Q: What does HSE give for GdSeO3Cl (space group Pnma)?
A: The calculated band gap E<sub>g</sub> is 5.88 eV.

Task: estimate the OFR2 result for tetragonal Al<sub>2</sub>MoW<sub>5</sub> (space group P-4m2, tetragonal).
Answer: calculated band gap E<sub>g</sub> 0.00 eV

Q: What does LAK give for trigonal RhKSe<sub>2</sub> (10-10) (space group P-3m1, trigonal) (13.2 Å film)?
A: The calculated band gap E<sub>g</sub> is 0.89 eV.

Task: estimate the HSEsol result for hexagonal CuAg<sub>3</sub> (space group P-6m2, hexagonal).
Answer: calculated band gap E<sub>g</sub> 0.00 eV

Q: What does HSE give for tetragonal AlIn<sub>4</sub>P<sub>4</sub>Sb (space group I-4m2, tetragonal)?
A: The calculated band gap E<sub>g</sub> is 1.04 eV.

Task: estimate the HSE result for tetragonal BiInAu<sub>2</sub>Ba (space group I-4m2, tetragonal).
Answer: calculated band gap E<sub>g</sub> 0.00 eV

Task: estimate the MS1 result for monoclinic GaZr<sub>2</sub>S<sub>4</sub> (space group P2/m, monoclinic).
Answer: calculated band gap E<sub>g</sub> 0.00 eV

Q: What does HSE06+D3 give for monoclinic Ti<sub>2</sub>Hf<sub>3</sub>Se<sub>10</sub> (space group C2/m, monoclinic)?
A: The calculated band gap E<sub>g</sub> is 0.58 eV.

Q: What does optPBE-vdW give for the (001) surface of RuZnO4 (space group P2/c) (10.0 Å film)?
A: The calculated band gap E<sub>g</sub> is 0.00 eV.

Q: What does HSE give for the (100) surface of Rh3GeBi2 (space group Cmc21) (5.8 Å film)?
A: The calculated band gap E<sub>g</sub> is 0.00 eV.

Task: estimate the HSE result for tetragonal Al<sub>5</sub>V<sub>4</sub> (space group I4/mmm, tetragonal).
Answer: calculated band gap E<sub>g</sub> 0.00 eV

Task: estimate the GGA-PBEsol result for tetragonal In<sub>4</sub>AgZr<sub>5</sub> (space group P4/mmm, tetragonal).
Answer: calculated band gap E<sub>g</sub> 0.00 eV

Task: estimate the r2SCAN+rVV10 result for orthorhombic Al<sub>5</sub>Ni<sub>3</sub>Ru<sub>2</sub> (100) (space group Cmmm, orthorhombic) (6.1 Å film).
Answer: calculated band gap E<sub>g</sub> 0.00 eV

Task: estimate the r2SCAN-L result for a sheet of HfNbS2Te2 (space group P2/m) (2 layers).
Answer: calculated band gap E<sub>g</sub> 0.00 eV

Q: What does MS1 give for monoclinic Bi<sub>2</sub>AgSe<sub>3</sub>Cl (010) (space group P2<sub>1</sub>/m, monoclinic) (4.1 Å film)?
A: The calculated band gap E<sub>g</sub> is 1.56 eV.

Task: estimate the HSE result for tetragonal NiZnLaGe<sub>2</sub> (100) (space group I-4m2, tetragonal) (6.2 Å film).
Answer: calculated band gap E<sub>g</sub> 0.00 eV

Task: estimate the DD-RSH-CAM result for hexagonal Na<sub>3</sub>Ba<sub>3</sub>SbBi<sub>2</sub> (space group P-62m, hexagonal).
Answer: calculated band gap E<sub>g</sub> 1.11 eV

Task: estimate the r²SCAN result for monoclinic CuCoPd<sub>2</sub>Ti<sub>8</sub> (space group C2/m, monoclinic).
Answer: calculated band gap E<sub>g</sub> 0.00 eV

Q: What does HSE give for tetragonal Zn<sub>4</sub>NbTa<sub>3</sub> (space group I4mm, tetragonal)?
A: The calculated band gap E<sub>g</sub> is 0.00 eV.

Q: What does HSE give for triclinic CuSrO<sub>4</sub> (001) (space group P-1, triclinic) (6.1 Å film) (remark: doubtful: the gap is so narrow that the bands may be crossed or inverted)?
A: The calculated band gap E<sub>g</sub> is 0.03 eV.

Q: What does HSE give for tetragonal Al<sub>5</sub>TaTi<sub>4</sub> (110) (space group P4/mmm, tetragonal) (5.9 Å film)?
A: The calculated band gap E<sub>g</sub> is 0.00 eV.

Q: What does GGA-PBEsol give for rhombohedral TlNaCsSb (space group R3m, rhombohedral)?
A: The calculated band gap E<sub>g</sub> is 0.38 eV.

Q: What does HSE06+D3(BJ) give for tetragonal Hf<sub>2</sub>SiAsTe<sub>2</sub> (space group P-4m2, tetragonal)?
A: The calculated band gap E<sub>g</sub> is 0.00 eV.

Task: estimate the LAK result for the (11-20) surface of Sr2SbBr (space group R-3m) (11.9 Å film).
Answer: calculated band gap E<sub>g</sub> 1.01 eV